Simulation summary

## TiS₂Cl₂ in #12
r2SCAN+rVV10 results
computed band gap: 1.07 eV

## NiSbS in P213
DFT-r2SCAN results
Ni 3d projected DOS at the Fermi level (states/eV per Ni atom): 0.65
Sb 5s projected DOS at the Fermi level (states/eV per Sb atom): 0.084
Sb 5p projected DOS at the Fermi level (states/eV per Sb atom): 0.16
S 3p projected DOS at the Fermi level (states/eV per S atom): 0.26